Computed values

Compound, Space group, Case, Functional, Remark, Surface energy γ [J/m2]
Li1 Sb1 Yb1, "Pnma, No. 62", (001) face, r2SCAN+rVV10, -, 1.11
Cs3 F5 Pd1, "P4/mbm, No. 127", (100) face, r2SCAN+rVV10, -, 0.34
Cs1 O3 Pa1, "Pm-3m, No. 221", (100) face, DFT (r2SCAN), may be polar, 1.19
C1 N4 Si2, "Aea2, No. 41", (011) face, r2SCAN+rVV10, may be polar, 1.94
Hf1 Ta1 W3 Zr1, "R3m, No. 160", (11-26) face, DFT (r2SCAN), -, 3.09
Dy1 Ni6 Si4, "P-6m2, No. 187", "(0001) face, non-spin-polarized", DFT (r2SCAN), -, 2.01
Li1 Rb1 S2 Zn1, "I-4m2, No. 119", (001) face, r2SCAN+rVV10, -, 0.45
Cs2HgAsBr6, Fm-3m, (311) surface, r2SCAN+rVV10, -, 0.18